DFT results

According to r2SCAN+rVV10, As2Se [P-3m1] has a density of electronic states at ε_F of 0.067 per eV per atom.